Computed values

When the gas-phase ion-pair formation e⁻ + OsO3F2 → OsO3F⁺ + F⁻ + e⁻ is calculated with PBE0-D3(BJ)//ωB97X-D3(BJ) (remark: not checked against measurements), the thermodynamic energy threshold E<sub>thr</sub> at 0 K is 9.31 eV.